DFT results

second intermediate of Si-Si bond cleavage by F⁻ in water, computed on the SiF3-SiH2F cluster model of silicon, 3 further explicit waters, etchant at 1 mol/L, associative path; at this point: adduct | B3LYP-D4/C-PCM | Si-Si bond distance (bond to the leaving group): 2.375 Å | d(Si–O) of the new bond: 2.006 Å | ∠(new ligand–central atom–leaving group): 90 degrees
the intermediate in the aqueous cleavage of the Si-Si bond of SiF3-SiH2BH3⁻ (a cluster model of boron-doped silicon) by water, 3 further explicit waters, in pure water, associative path; at this point: adduct | B3LYP-D4/C-PCM | Si-Si bond distance (bond to the leaving group): 2.347 Å | d(Si–O) of the new bond: 1.712 Å | ∠(new ligand–central atom–leaving group): 124 degrees
first intermediate in the aqueous cleavage of the Si-Si bond of SiHF-Si on an edge of a ten-atom cage cut from silicon and capped with H, as on a (100) face (a cluster model of silicon) by OH⁻ with N(CH3)4⁺, 3 further explicit waters, etchant at 1 mol/L, its parts already together, associative path; at this point: adduct | B3LYP-D4/C-PCM | Si-Si bond distance (bond to the leaving group): 2.360 Å | d(Si–O) of the new bond: 1.804 Å | ∠(new ligand–central atom–leaving group): 98 degrees
the second transition state in the aqueous cleavage of the Si-Si bond of Si(OH)3-SiH(SiH3)2 (a cluster model of silicon) by OH⁻, 3 further explicit waters, etchant at 1 mol/L, associative path; at this point: Si-Si breaks | B3LYP-D4/C-PCM | Si-Si bond distance (bond to the leaving group): 2.751 Å | imag. freq. (abs. value): 127 cm^-1
intermediate, oxidation of Si-Si in SiH(SiH3)2-SiH3 by H2O2 (aq), cluster model of Si, 6 further explicit waters, etchant at 1 mol/L, multistep oxidation; at this point: with the bond whole | B3LYP-D4/C-PCM | Si-Si bond distance (bond to the leaving group): 2.364 Å
second transition state in the aqueous cleavage of the Si-Si bond of SiF3-Si(GeH3)3 (a cluster model of SiGe) by water, 3 further explicit waters, in pure water, associative path; at this point: Si-Si breaks | B3LYP-D4/C-PCM | Si-Si bond distance (bond to the leaving group): 3.163 Å | imag. freq. (abs. value): 72 cm^-1